According to r2SCAN, an adsorbed Si atom on Hf/Si-terminated Hf2Si(101) (CuAl2 type) (most stable bulk-truncated termination) (remark: not checked against measurements; may include the magnetism of the slab's underside; this ideal face wouldn't be stable in equilibrium) has a Vineyard attempt frequency (across [-1-11]) of 100 THz and a magnitude of the saddle's imaginary frequency (across [-1-11]) of 4.4 THz.
At the HSE06 + transition-state theory with r2SCAN prefactors level, hydrogen interstitial (H_i) in amorphous In-Zn oxide with In:Zn = 1:1 (162-atom supercell, sample 7) (remark: a learned potential made the glass; the activation energy is too high, to judge by measurements) shows an activation energy of the defect's diffusivity (charge +1, 100 to 400 °C) of 1.14 eV and a log10 of the diffusivity's Arrhenius prefactor in cm²/s (charge +1, 100 to 400 °C) of -1.5.
At the r2SCAN level, interstitial H in amorphous In-Zn oxide (In:Zn = 1:2) (charge -1, as a hydroxyl whose O is bonded to Zn at 1.93 Å, Zn at 2.00 Å, with the next O 2.61 Å from H) (remark: a learned potential made the glass; this method's wavenumbers just missed their lab check) shows a harmonic O-H stretch wavenumber of 3787 cm-1, a O-H bond length of 0.962 Å and a Bader charge of H of 0.54 e.
According to scalar-relativistic r2SCAN, an isolated neutral Sn–W atom pair (lowest-energy electronic solution found) has an energy of the next electron configuration found above the lowest (1.6 Å apart) of 0.01 eV, an energy of the next electron configuration found above the lowest (1.8 Å apart) of 0.92 eV, an energy of the next electron configuration found above the lowest (2 Å apart) of 0.43 eV, an energy of the next electron configuration found above the lowest (2.2 Å apart) of 0.04 eV and an energy of the next electron configuration found above the lowest (2.4 Å apart) of 0.37 eV.